Simulation summary

Task: estimate the PBEsol result for randomly placed V vacancies in vanadium disilicide (P6_222) (37% of V sites, equivalent to 12.2 per 100 total lattice sites).
Answer: typical V–V nearest-neighbor distance 3.03 Å, typical distance d(V–Si) to the closest Si atom 2.46 Å and typical Si–Si nearest-neighbor distance 2.45 Å